Crystal & Symmetry & Case & Theory & Remark & Result \\
\hline
Cu (copper) & Fm$\bar{3}$m & (111) cleavage through a layer of substitutional Ru on Cu sites, 4.52 Ru atoms/nm² (1 per 4 primitive in-plane cells), charge-neutral supercell, cleavage plane between atomic layers 2.06 Å apart, Ru in the crystal prior to cleavage & r2SCAN & - & QTAIM atomic charge q(Ru) -0.27 e; shortest ruthenium-copper distance 2.527 angstrom; expansion perpendicular to the sheet 0.07 angstrom \\
aqueous conversion of [Cu(CN)(H2O)4]⁺ (square pyramidal, doublet, ligand bound by 1 C) to [Cu(CN)(H2O)5]⁺ (octahedral, doublet, ligand bound by 1 C) & - & balanced by liquid water; ligand, in any protonation state: cyanide & r2SCAN-D4/SMD//B3LYP-D4 with no outer waters & not checked against measurements & standard free energy change ΔG° at 25 °C 0.2 kJ mol⁻¹ \\
4H-carborundum & P6$_{3}$mc & interstitial nitrogen (N$_{i}$) diffusion, path: the lowest for long-range travel within one plane, charge 0 & r2SCAN & not checked against measurements & migration energy 2.44 eV \\
oxygen vacancy (V_O) in amorphous indium gallium zinc oxide with In:Ga:Zn = 10:1:1 & - & - & HSE06 (relaxed in HSE06) & a learned potential made the glass; probably too shallow; leaves out levels buried in the valence band; some of its traps are shallow in r2SCAN, and may ionise in a larger cell & standard deviation over sites of the occupied Kohn-Sham defect level, charge 0 0.35 eV \\
low-density amorphous InGaZnO$_{4}$ (5.53 g/cm³) & - & In atom (neighbours O at 2.05, 2.06, 2.11, 2.18 and 2.49 Å; nearest metal Ga at 3.01 Å; 4.38 Å from the defect) at an O vacancy (charge +1; the missing O was bonded to 2 In and 1 Ga; nearest metals In at 2.0 Å, In at 2.2 Å, Ga at 2.8 Å, Zn at 3.8 Å and Zn at 4.0 Å) & HSE06 on r2SCAN geometries & a learned potential made the glass; this form is never the stable one in HSE06 & l = 0 component of the spin population in the atom's PAW augmentation sphere 0.004 electrons; p contribution to the atom's net spin in its projector augmented-wave (PAW) sphere 0.000 electrons; local d spin magnetization in the PAW sphere 0.001 electrons \\
Tl$_{2}$Pd & I4/mcm & r²SCAN geometry & HSE06 & - & resistivity–mean free path product for transport along a, constant-λ approximation 13.7 ×10⁻¹⁶ Ω m²; ρ₀λ product along c (constant mean free path approximation) 17.5 ×10⁻¹⁶ Ω m²; ratio λ/⟨σ⟩ of mean free path to direction-averaged conductivity (constant λ) 14.8 ×10⁻¹⁶ Ω m² \\
beta-trisilicon tetranitride & - & oxygen substitutional on nitrogen (ON), N 2c site on the threefold axis, -1 charge state, free-carrier scattering neglected, defect concentration 1 × 10²⁰ cm⁻³, directionally averaged & r2SCAN + T-matrix and Boltzmann transport & this method missed its lab check on dopants that give free carriers; the defect's scattering is probably a little low; this method makes the pure crystal's conductivity far too high; a defect's relative effect may be much too large & drop in κ$_{lat}$ at T = 300 K 45 % \\
interstitial O near the interface of amorphous SiO$_{2}$ on amorphous InGaZnO$_{4}$ (model 2) & - & 1.1 Å deep in a-InGaZnO$_{4}$ from interface 2, coordination 2 In + 1 Zn (q = +2), 2 In + 1 Zn (q = -2) & HSE06 & one site in one model; the defect moves or rebonds away from this site & total spin moment in charge state +1 1 μ_B; shortest interatomic distance from the O atom to a bonded neighbour, Zn, charge state +1 1.955 angstrom; q$_{IAO}$(O), charge state +1 -0.99 e; largest atomic Hirshfeld spin population, on O, charge state +1 0.58 μ_B \\
asymmetric Σ75 boundary between bcc W grains with (3 $\bar{4}$ 0) and (2 $\bar{1}$1 10) boundary planes, misorientation 52.2°, with an interstitial O atom & - & site no. 106 of 117 in order of increasing energy from a machine-learning potential, 0.66 solutes per nm² & r2SCAN & it moved off that site as it relaxed & shortest oxygen-tungsten distance 2.06 angstrom; net Bader charge of the O solute atom -1.28 e; Voronoi polyhedron volume of the O impurity 11.5 Å³ \\
thin melt-quenched Ta cap on face-centered cubic Cu(100) & - & 26×10¹⁴ atoms/cm² in the layer, 2-sample average, 102 Å² lateral cell & r2SCAN & not checked against measurements; a learned potential made the layer; so thin a layer can crystallize, which makes the result depend on the cell & k∥-conserving fraction of electron reflection 0.22; interband reflection probability of electrons 0.00 \\
amorphous MoO3 with 4.1 OH per nm² (a model of molybdenum's native oxide) & - & tetrakis(dimethylamido)hafnium adsorbed on a full inhibitor layer of aniline (bound by aniline + OH* → C6H6N* + H2O; 2.7 per nm²), 1.46 nm² cell & transition-state theory on rev-vdW-DF2//r2SCAN+rVV10 & not checked against measurements; one patch of a glass that a learned potential made; with estimated vibrations & Arrhenius parameter E$_{a}$ of molecular desorption at 250 °C 1.37 eV; log10 k$_{des}$ (k$_{des}$ in s⁻¹) for desorption of the intact molecule at 150 °C 4.0; log10 k$_{des}$ (k$_{des}$ in s⁻¹) for desorption of the intact molecule at 250 °C 7.2; log10 k$_{des}$ (k$_{des}$ in s⁻¹) for desorption of the intact molecule at 350 °C 9.3 \\
H-passivated AlN(0001), except at the reaction site & - & reaction Ga(CH3)3(g) + NH2* → NH(Ga(CH3)2)* + CH4(g) (exchange with a surface group; the two bonds swap partners) at a surface Al atom, 0.75 ML H coverage, H on an adjacent Al, 1.00 nm² surface cell & transition-state theory on rev-vdW-DF2//r2SCAN+rVV10 & not checked against measurements; a lower path may exist; the surface rearranged as it relaxed & log₁₀ of the rate of crossing the barrier from the gas, per free site, in s⁻¹, at p = 1 Torr and T = 1100 °C -2.9; log₁₀ of the rate of crossing the barrier from the gas, per free site, in s⁻¹, at p = 1 Torr and T = 1350 °C -2.3; log₁₀ of the rate of crossing the barrier from the gas, per free site, in s⁻¹, at p = 1 Torr and T = 1600 °C -1.9; log10 of the rate coefficient in s⁻¹ for crossing the barrier out of the adsorbed state at 1100 °C 7.5 \\
WC (tungsten monocarbide) & P$\bar{6}$m2 & free-standing (11$\bar{2}$0) nanofilm (thickness 0.44 nm), conduction along [0001] at 300 K, 3 atomic planes thick & PBEsol on rescaled r2SCAN geometries & not checked against measurements; functionals differ widely on its moments & ballistic conductance per unit width G/W 7.29 G₀/nm; conductance per unit cross-section in the ballistic limit 1.30 ×10¹⁵ S/m²; specific ballistic conductance (G/A) divided by its bulk value 5.29; electrical conductivity normalized to the bulk value for the same constant relaxation time 3.88 \\
gas-phase dissociation WPhF5 → WF5 + Ph & - & - & ωB97M-V//ωB97X-D3(BJ) & not checked against measurements & energy required to break the bond at T = 0 K 2.38 eV \\
reaction MoO2F2(g) + H2O(g) → Mo(s) + 3/2 O2(g) + 2 HF(g) & - & - & ωB97M-V with measured sublimation enthalpies & this method missed its lab check & enthalpy change of the reaction at 298 K 6.25 eV \\
amorphous In-Ga-O with In:Ga = 3:1 & - & In atom (bonded to 6 O; 3.86 Å from the defect) at an O vacancy holding two H (charge 0; as two H on metals; the missing O was bonded to 3 In; nearest metals In at 1.9 Å, In at 2.1 Å, In at 2.1 Å, In at 3.7 Å and In at 3.7 Å) & r2SCAN & not checked against measurements; a learned potential made the glass; with the core hole its sign may differ & initial-state ΔBE(In 1s) vs. the In mean in the defect-free film -0.27 eV; change in the atom's initial-state In 1s binding energy on introducing the defect 0.04 eV \\
reaction [La(H$_{2}$O)$_{9}$]³⁺ + SO$_{4}$²⁻ ⇌ [La(SO$_{4}$)(H$_{2}$O)$_{7}$]⁺ + 2 H$_{2}$O in aqueous solution & - & ligand, in any protonation state: sulfate & PBE0-D3(BJ)/SMD//B3LYP-D4 with no outer waters & the same calculation in ωB97M-V/SMD missed its lab check; the method's mean absolute error on like measurements is 8.8 log units & log K for binding at 25 °C 11.2 \\
Si (elemental silicon) & - & tellurium–vacancy pair (VSi–TeSi), charge -1, spin 1/2, about Cs symmetry, nucleus: Si with 4 Si at 2.36 to 2.37 Å, 6.15 Å from the atom with the most spin, mean of 2 alike & DD-PBE0 on HSE06 geometries & - & atomic spin population (Voronoi partitioning) 0.013 electrons \\
amorphous In$_{2}$O$_{3}$ & - & O atom (bonded to 4 In; 2.81 Å from the defect) at an O vacancy (charge 0; the missing O was bonded to 3 In; nearest metals In at 1.7 Å, In at 2.1 Å, In at 2.3 Å, In at 3.3 Å and In at 4.0 Å) & r2SCAN & not checked against measurements; a learned potential made the glass; the structure isn't a minimum in HSE06; it may ionize in a larger cell; with the core hole its sign may differ & initial-state ΔBE(O 1s) vs. the O mean in the defect-free film -0.06 eV; change in the atom's initial-state O 1s binding energy on introducing the defect 0.31 eV \\
gaseous tris(trimethylsilyl)antimony (Sb(SiMe3)3) & - & Si atom (bonded to 3 C and Sb; one of 3 alike), isolated-molecule calculation & r2SCAN+rVV10 & - & internuclear distance of the silicon-carbon bond 1.88 angstrom; internuclear distance of the silicon-antimony bond 2.58 angstrom \\
Si dangling bond (backed by three O) with added H near the interface of nitrided SiO2 on Si(001) & - & within non-crystalline SiO$_{2}$, 5.9 Å from interface no. 1 & HSE06 & one site in one model; a lower structure may be missing; this method missed its lab check & detachment energy of hydrogen as a free atom, with the charge state staying at 0 4.10 eV; H detachment energy to a free atom (electron chemical potential at the Si valence band top, positive if bound) 3.92 eV; binding energy referenced to a single H atom in vacuum (Fermi level midway between the Si VBM and CBM, positive for exothermic binding) 4.10 eV; binding energy relative to an isolated H atom with the Fermi level at the Si conduction band minimum (positive = bound) 4.10 eV \\
adlayer of Cp on Hf/N-terminated HfN(100) & - & supercell area of 1.03 nm² & optB88-vdW//rev-vdW-DF2 & not checked against measurements; the program warned about an electronic state & ΔE$_{f}$ per adsorbate at 2.9 nm^-2 vs. CH$_{4}$(g) and H$_{2}$(g), mean 4.10 eV; ΔE$_{f}$ per adsorbate at 3.9 nm^-2 vs. CH$_{4}$(g) and H$_{2}$(g), mean 4.26 eV \\
reaction Ni(acac)2* + H* → Ni(acac)* + Hacac* on Ni/Si-terminated NiSi(111) precovered with 2.6 H per nm² & - & 1.54 nm² cell, Hacac: acetylacetone (enol), acac: acetylacetonate & RPBE//rev-vdW-DF2 & the layer rearranges into a higher form than its reference, and a lower one may exist; only an estimate, as no saddle converged & transition-state energy relative to the separately adsorbed reactants 1.41 eV \\
Si in place of one Ti atom 4.6 Å below the Si/Ti-terminated C54-TiSi2(131) surface & - & axes chosen so that a < b < c & rev-vdW-DF2 & this method missed its lab check on pure metals & Si_Ti defect formation energy with chemical potentials from solid Si and solid Ti 3.81 eV \\
Si3Ge (P-4m2) with In on 12.5% of the Ge sites (1.5×10²¹ cm⁻³) & - & ordered alloy, periodic array of neutral dopants, at the undoped r2SCAN lattice, no spin-orbit coupling & TASK on r2SCAN geometries & not checked against measurements & depth of the Fermi level below the VBM 0.439 eV; E$_{C}$ − E$_{F}$ 0.992 eV \\
single Cu adatom on Cr-substituted Ru(0001) (Cr in 1/4 of the top layer) & - & - & RPBE & not checked against measurements; the added element's arrangement is assumed & minimum activation energy for surface diffusion by hopping 0.173 eV \\
HfSiO4 & I41/amd & N on O's site next to interstitial H, charge +1, spin 1/2, about C1 symmetry & HSE06 & this charge is never the stable one & sum of H atomic spin populations 0.03 electrons; sum of Hf atomic spin populations 0.00 electrons; sum of N atomic spin populations 0.73 electrons; sum of O atomic spin populations 0.23 electrons; sum of Si atomic spin populations 0.00 electrons \\
reaction Mo(O)$_{2}$(OH)(OMo(O)$_{2}$(OH)) + H$_{2}$O = 2 Mo(O)$_{2}$(OH)$_{2}$ in aqueous medium & - & purely implicit solvation in pure water, undissociated molecules at 1 M & DLPNO-CCSD(T)/CBS//B3LYP-D4 plus ωB97M-V/SMD solvation & checked against only a few measurements & ΔG$_{rxn}$ at 25 °C 15.6 kJ mol⁻¹ \\
reaction RhCp(CO)* → Rh(Cp)* + CO* on Si-terminated MnP-type RhSi(011) (axes b < a < c) & - & - & harmonic transition-state theory on rev-vdW-DF2 & this method missed its lab check on barriers & log10 of the forward rate constant in s⁻¹ at 200 °C 12.2; log10 of the forward rate constant in s⁻¹ at 300 °C 12.3; log10 of the forward rate constant in s⁻¹ at 400 °C 12.3; log10 of the reverse reaction rate per site in s⁻¹ at unit coverages and 300 °C 11.3 \\
amorphous Ga-Zn-O with Ga:Zn = 1:2 & - & O atom (bonded to 4 Zn; 3.15 Å from the defect) at an O vacancy holding two H (charge +2; as one H on metal and a hydroxyl; the missing O was bonded to 2 Ga and 1 Zn; nearest metals Ga at 1.8 Å, Ga at 1.9 Å, Zn at 2.3 Å, Zn at 2.7 Å and Zn at 3.6 Å) & LAK on r2SCAN geometries & such values missed their lab check; a learned potential made the glass & C_Q(¹⁷O) -1.90 MHz \\
H$_{12}$Si$_{108}$ model of a-Si:H with 10% H & - & reaction Si-Si + HF → Si-F + H-Si of one molecule with one Si-Si bond, selected typical bond: 2.37 Å, target Si coordination: 4 Si, leaving Si coordination: 4 Si, angles to the bond at the leaving atom: 90°, 96°, 116° & rev-vdW-DF2 on r2SCAN+rVV10 geometries & the same calculation in r2SCAN+rVV10 missed its lab check on reaction energies; a learned potential made the glass; some cells of the glass have a lower form & overall reaction energy from the free gas molecule and guest-free glass to the product (negative if downhill) -0.39 eV \\
gas-phase reaction ZrCl3(NMe2) → ZrCl2(NMe2) + Cl & - & - & a collision-limit estimate on CCSD(T)//PBE0-D3(BJ) & not checked against measurements & log10(k∞,max/s⁻¹) at 200 °C -36.4; log10(k∞,max/s⁻¹) at 300 °C -27.1; log10(k∞,max/s⁻¹) at 400 °C -20.6 \\